Computed values

crystal; case; theory; remark; result
α-cristobalite SiO2(101) slab terminated by 4.9 single Si–OH groups per nm² of surface; etch step (*O)SiF3 + HF(g) + H2O(g) → *OH + H2O(g) + SiF4(g) (HF breaking the last Si-O back bond, with H2O as the proton's relay), 1.63 nm² supercell; HSE06-D3(BJ)//r2SCAN+rVV10 with a CCSD(T) cluster correction; not checked against measurements; "co-adsorption energy of both molecules before reaction (negative if bound) -1.19 eV; reaction energy (from the separated reactants to the separated products) 0.08 eV; reaction energy (from the separated reactants to the adsorbed products, before desorption) -0.98 eV; desorption energy of both gaseous products 1.06 eV"
β-Si3N4(0001) (NH2: 6.0 nm⁻², NH: 6.0 nm⁻²); "etch step (*N)2Si(OH)2 + H2O(g) + H2O(g) → (*N)Si(OH)3 + *NH + H2O(g) (H2O breaking the Si-N back bond, with a second H2O as the proton's relay; once the site has reacted with 1 H2O; the site also has a dative bond to *NH2), 1.50 nm² supercell"; HSE06-D3(BJ)//r2SCAN+rVV10; not checked against measurements; co-adsorption energy of both molecules before reaction (negative if bound) -1.12 eV